an AlGaN2(11-20) slab (space group P3m1, No. 156) (9.4 Å thick film) was studied in PET-MAD-S 1.6 (machine-learned potential), where its surface energy equals 2.2 J/m2. a Li2NbO6Ta(11-20) slab (space group R-3, No. 148) (7.8 Å thick film) was studied in GGA-PBE, where its surface energy equals 1.1 J/m2. Within r²SCAN, a cubic silver oxide(111) slab (space group Pn-3m, No. 224) (5.4 Å thick film) (remark: doubtful: it includes the strain energy of another functional's geometry) is found to have a surface energy of 0.7 J/m2. a disilicon carbide(100) slab (space group Imm2, No. 44) (9.7 Å thick film) was studied in Tersoff (force field), where its surface energy equals 1.6 J/m2. Within GGA-PBEsol, the (001) surface of GeSiO4 (space group P21) (21.1 Å film) is found to have a surface energy of 1.6 J/m2. The (110) surface of zinc-blende CdSe (space group F-43m) (4.4 Å film) was studied in MS2 (remark: doubtful: it includes the strain energy of another functional's geometry), where its surface energy equals 0.3 J/m2. Within GGA-PBEsol, the (010) surface of La2HgPbSi2 (space group Imm2) (9.1 Å film) is found to have a surface energy of 0.7 J/m2. a CGeSn2(11-20) slab (space group R3m, No. 160) (5.8 Å thick film) was studied in PBE+D3(BJ) (remark: doubtful: it includes the strain energy of another functional's geometry), where its surface energy equals 0.5 J/m2. a beta-silicon nitride(0001) slab (7.3 Å thick film) was studied in revPBE+D3, where its surface energy equals 3.1 J/m2. Experimentally, Si3N4 (phase not stated) has a mean surface energy of 1.8 J/m² (powder, clean, not oxidised). Within MACE-MPA-0+D3(BJ) (machine-learned potential), an InN3ScY(010) slab (space group Imm2, No. 44) (7.0 Å thick film) is found to have a surface energy of 1.4 J/m2. Within DFT-LDA, a CNbTa(11-20) slab (space group P3m1, No. 156) (6.3 Å thick film) (remark: doubtful: it includes the strain energy of another functional's geometry) is found to have a surface energy of 3.7 J/m2. Within GGA-PBEsol, an anatase-type zirconia(110) slab (space group I4_1/amd, No. 141) (5.7 Å thick film) is found to have a surface energy of 1.5 J/m2. In the lab, ZrO2 (monoclinic, P21/c) shows a mean surface energy of 3.4 J/m² (surface enthalpy, anhydrous surface, averaged over facets, calorimetry on nanoparticles). a η-AuSn4(001) slab (space group Ccce, No. 68) (6.5 Å thick film) was studied in SevenNet-0 (machine-learned potential), where its surface energy equals 0.2 J/m2. Within PET-OMat-S (machine-learned potential), a PtSiTi(001) slab (space group Pnma, No. 62) (11.1 Å thick film) is found to have a surface energy of 2.1 J/m2. a niobium arsenide(100) slab (space group I4_1md, No. 109) (5.2 Å thick film) was studied in rev-vdW-DF2 (remark: doubtful: it includes the strain energy of another functional's geometry), where its surface energy equals 2.5 J/m2. Within SevenNet-0 (machine-learned potential), the (010) surface of IrPd2NiGe2 (space group P21/m) (5.7 Å film) is found to have a surface energy of 1.3 J/m2. a half-Heusler GePtTi(110) slab (6.4 Å thick film) was studied in PET-OMAD-S (machine-learned potential), where its surface energy equals 2.0 J/m2. a C3Nb2Ta(010) slab (space group Immm, No. 71) (9.0 Å thick film) was studied in SevenNet-l3i5 (machine-learned potential), where its surface energy equals 1.5 J/m2. The (11-20) surface of Zn2STe (space group P3m1) (4.0 Å film) was studied in vdW-DF2, where its surface energy equals 0.3 J/m2. Within GGA-PBE, a C3Hf2Zr(001) slab (space group Immm, No. 71) (9.9 Å thick film) is found to have a surface energy of 3.6 J/m2. a NaCl-type barium sulfide(110) slab (6.7 Å thick film) was studied in GGA-PBE, where its surface energy equals 0.8 J/m2. Within r²SCAN, the (110) surface of fluorite-type CoSi2 (space group Fm-3m) (5.6 Å film) (remark: doubtful: it includes the strain energy of another functional's geometry) is found to have a surface energy of 1.9 J/m2. Within GGA-PBEsol, a vanadium(110) slab (space group Im-3m, No. 229) (16.7 Å thick film) is found to have a surface energy of 2.7 J/m2. Experiment gives V (bcc, Im-3m) a mean surface energy of 2.5 J/m². an AlInS3(11-20) slab (space group R3c, No. 161) (12.7 Å thick film) was studied in GGA-PBEsol (remark: doubtful: it includes the strain energy of another functional's geometry), where its surface energy equals 0.6 J/m2.